First-principles data

At the r2SCAN with HSE06 band edges level, interstitial O in cristobalite-type BAsO4 (I-4) shows an unpaired-spin count for q = +3 of 1, an unpaired-spin count for q = +2 of 2, an unpaired-spin count for q = +1 of 1, an unpaired-spin count for q = 0 of 0.00, an unpaired-spin count for q = -1 of 1 and an unpaired-spin count for q = -2 of 0.00. According to r2SCAN with HSE06 band edges, Hf on Nb's site in Nb9O21(PO4) (I-4) (site 8g at 0.11 0.22 -0.01) (remark: By its imaginary polar vibration the perfect crystal would distort at 0 K, and these numbers are for the undistorted form) has an unpaired-spin count for q = +2 of 1, an unpaired-spin count for q = +1 of 0.00 and an unpaired-spin count for q = -1 of 0.00. According to r2SCAN+rVV10 with HSE06 band edges, Cu on Li's site in NaLi2CuBr4 (I-42m) has an unpaired-spin count for q = +1 of 1 and an unpaired-spin count for q = 0 of 0.00. According to r2SCAN with HSE06 band edges, interstitial Ba (Ba_{i}) in ordered Ba0.25Sr0.75O (Cmmm) (remark: further charges may be stable) has an unpaired-spin count for q = +2 of 0.00 and an unpaired-spin count for q = +1 of 1. At the r2SCAN with HSE06 band edges level, a C interstitial (C_{i}) in rutile TiO2 shows an unpaired-spin count for q = +4 of 0.00 and an unpaired-spin count for q = +3 of 1. At the r2SCAN with HSE06 band edges level, Mn on Zn's site in Zn2GaPN4 (I-4) (site 2a at 0 0 0) shows an unpaired-spin count for q = +3 of 2, an unpaired-spin count for q = +2 of 3, an unpaired-spin count for q = +1 of 4 and an unpaired-spin count for q = 0 of 5. According to r2SCAN+rVV10 with HSE06 band edges, S on Cd's site in Cd4Te3S (Pmn21) (site 2a at 0 0.83 0.46) (remark: further charges may be stable) has an unpaired-spin count for q = +1 of 1, an unpaired-spin count for q = 0 of 0.00 and an unpaired-spin count for q = -2 of 0.00. According to r2SCAN with HSE06 band edges, the Y vacancy (VY) in YAl3N4 (Cm) (remark: further charges may be stable) has an unpaired-spin count for q = +1 of 0.00, an unpaired-spin count for q = 0 of 1, an unpaired-spin count for q = -1 of 0.00, an unpaired-spin count for q = -2 of 1 and an unpaired-spin count for q = -3 of 0.00.